Compound; System; Theory; Remark; Infrared intensity (per cell, summed over both in-plane directions) [km/mol]
OH-terminated amorphous SiO₂ (4.1 OH nm⁻²); "band of the Si-O stretch of OH bonded to Ru and Si (mixed with the Si-O stretch of OH bonded to Si; one mode per cell) at the reacting site before the step O-H* + O-Ru(C5H5)* → (O)2Ru* + CpH (earlier: RuCp2 binds at O-H and loses Cp as CpH), 1.5 nm² cell"; GGA-PBEsol; "not checked against measurements; one small patch, and a learned potential made the glass; rough, from few k-points"; 300